{"formula": "amorphous Ga-Zn oxide (Ga:Zn = 1:2)", "case": "metal with a share of the trapped electrons at an O vacancy (charge 0)", "xc": "LAK ΔSCF on r2SCAN geometries", "remark": "not checked against measurements; a learned potential made the glass; some sites include a lasting rearrangement of the glass", "core-level Ga 2p binding-energy shift (relative to its element's mean in the defect-free film, mean over 27 sites where that is Ga) [eV]": -0.36, "core-level Ga 2p binding-energy shift (relative to its element's mean in the defect-free film, lowest of 27 sites where that is Ga) [eV]": -1.10, "core-level Ga 2p binding-energy shift (relative to its element's mean in the defect-free film, highest of 27 sites where that is Ga) [eV]": 0.09, "scatter (1σ) of the core-level Ga 2p binding-energy shift (over 27 sites where that is Ga) [eV]": 0.29, "core-level Ga 2p binding-energy shift (relative to its element's mean in the defect-free film, mean over the 24 sites where it's bonded to 3 O) [eV]": -0.41, "core-level Ga 2p binding-energy shift (relative to its element's mean in the defect-free film, mean over the 3 sites where it's bonded to 4 O) [eV]": -0.01}